Computed values

According to HSE, the (11-20) surface of Sc2InSe in R-3m (3.6 Å film) (remark: doubtful: it includes the strain energy of another functional's geometry) has a surface energy per unit area of 1.1 J m-2.
At the LDA (VWN) level, TiRh2Sn in Immm shows a mean density of states in a window of roughly ±0.4 eV centred on EF of 0.648 states/eV per atom.
According to r²SCAN, BaCoF6 in R-3m has a magnetic moment of 0.6 μB/atom.
At the GGA-PBEsol level, RhCo2NiAl4 in R-3m shows a mean density of states in a window of roughly ±0.4 eV centred on EF of 0.498 states/eV per atom, a spin polarization P close to the Fermi level of 6.08 %, an isotropic shear modulus μ (Hill approximation) of 84.96 GPa, a Young's modulus (Voigt–Reuss–Hill average) of 221.5 GPa, a c11 of 336.3 GPa and a c12 of 126.5 GPa.
At the HSEsol level, the (010) surface of V3WRu2 in Cmmm (6.4 Å film) (remark: doubtful: it includes the strain energy of another functional's geometry) shows a surface energy per unit area of 3.6 J m-2.
At the GGA-PBEsol level, N substituting for O (next to 2 Cd, 1 Mg and 1 Zn) in MgCdZn2O4 in Pm (6.25% N) shows a net magnetic moment of the simulation cell (spin only) of 0.999 Bohr magnetons and a largest local spin magnetic moment μ_spin of 0.418 Bohr magnetons.
At the r2SCAN+rVV10 level, Ba3CaO4 in Pm-3m (remark: doubtful: it includes the strain energy of another functional's geometry) shows a formation energy per atom of -2.9 eV/atom.
At the HSE level, a neutral vacant S site (Va_S) (site 1 of 2) in BaHf4S8 in R-3m (26-atom supercell, elemental reference states) (remark: doubtful: it includes the strain energy of another functional's geometry) shows a defect formation enthalpy ΔHf of 4.4 eV.
At the r2SCAN+rVV10 level, a neutral vacant Se site (Va_Se) (site 4 of 4) in WTiMo2Se8 in Imm2 (24-atom host supercell) shows an average outward breathing displacement of the defect's nearest neighbours of 0.218 Å and a largest displacement of a host atom of 0.542 Å.
According to SevenNet-0 (machine-learned potential), Sn incorporated on the Bi sublattice (Sn_Bi) in FeBi2 in I4/mcm (1 of 16 replaced) has a substitutional energy of -0.4 eV.
According to r2SCAN+rVV10, Pb incorporated on the Ge sublattice (Pb_Ge) in Ag2GeSeTe2 in Cm (1 of 6 replaced) has a substitutional energy of 0.1 eV.
At the r²SCAN level, the Ti8Ir2Ga(0 0 1) surface in C2/m (d_slab = 11.9 Å) shows a mean density of states in a window of roughly ±0.2 eV centred on EF of 0.931 states/eV per atom.
According to r²SCAN, the USiSe(1 0 0) surface in I4/mmm (d_slab = 7.7 Å) (remark: doubtful: it includes the strain energy of another functional's geometry) has a surface energy per unit area of 1.1 J m-2.
According to rev-vdW-DF2, the (11-20) surface of BaZnGa in P63/mmc (6.5 Å film) has an E_vac − EF of 3.1 eV.
At the GGA-PBEsol level, the TlInF3(0 1 0) surface in C2/m (d_slab = 4.4 Å) shows a surface energy per unit area of 0.2 J m-2.
At the r²SCAN level, the Zr3CoGe2(1 0 0) surface in Pnma (d_slab = 10.6 Å) shows an average nearest-neighbor distance of 2.526 Å, a slab thickness d between the centres of the outermost atoms of 10.36 Å and a shortest interatomic contact of 2.352 Å.
According to r²SCAN, Rb4Mg2IClBr6 in C2/m has a theoretical band gap Eg of 4.0 eV.
At the rVV10 level, HfNAt in Pmmn shows a mean atomic volume of 25 Å³/atom.
According to HSE, the Nb3Au2(1 1 0) surface in I4/mmm (d_slab = 9.5 Å) has a theoretical band gap Eg of 0.0 eV.
At the SG4 level, the ScRhAu2(1 0 0) surface in I-4m2 (d_slab = 6.1 Å) (remark: doubtful: it includes the strain energy of another functional's geometry) shows a surface energy per unit area of 1.8 J m-2.
According to GGA-PBEsol, the Rb2PdF3Cl(1 1 0) surface in Amm2 (d_slab = 8.9 Å) has an ionization potential (IP) of 4.7 eV.
At the HSE level, the Rb2CdSnCl6(10-10) surface in R-3 (d_slab = 4.4 Å) shows a theoretical band gap Eg of 4.8 eV.
According to r²SCAN, the RuPtNi3Al5(1 1 0) surface in P4mm (d_slab = 8.4 Å) has a surface energy per unit area of 1.7 J m-2.
According to r2SCAN+D3(BJ), GeTeSe in P2_1/c has a hole eff. mass (directional harmonic avg.) of 0.408 m_e.
According to OFR2, Ir incorporated on the Si sublattice (Ir_Si) in ZrNi2Si2 in I4/mmm (1 of 10 replaced) has a mean density of states in a window of roughly ±0.4 eV centred on EF of 0.620 states/eV per atom.
According to r2SCAN+rVV10, O substituting for N (next to 4 Sc and 2 Y) in YSc6InN8 in C2/m (1 in 16) has a theoretical largest energy gap near the Fermi level of 0.950 eV and a theoretical energy gap between occupied and unoccupied states of 0.000 eV.
At the DFT-LDA level, Co incorporated on the Pt sublattice (Co_Pt) in PdPtGe in I-4m2 (Co doping level: 25%) shows a mean density of states in a window of roughly ±0.4 eV centred on EF of 0.392 states/eV per atom.
At the DFT-LDA level, a neutral Ge antisite on the Si site (Ge_Si) (next to 1 Ge and 3 Si) in SnSiGe2 in P3m1 (32-atom supercell, elemental reference states) shows a defect formation enthalpy ΔHf of -0.1 eV.
According to r2SCAN+rVV10, Li substituting for Hf in AlB2-type HfB2 in P6/mmm (1 in 8) has a substitutional energy of 3.3 eV.
According to r²SCAN, the neutral Cs self-interstitial (Cs_i) in Cs3Ag3P2 in R-3m (32-atom host supercell) has a largest displacement of a host atom of 1.565 Å.
At the SevenNet-0 (machine-learned potential) level, the Ru2AuAl3(1 1 0) surface in P4/mmm (d_slab = 6.5 Å) shows a surface energy per unit area of 1.5 J m-2.
At the GGA-PBEsol level, the Lu2ZrO5(0 0 1) surface in Cmcm (d_slab = 10.7 Å) shows an E_vac − E_CBM of 1.4 eV.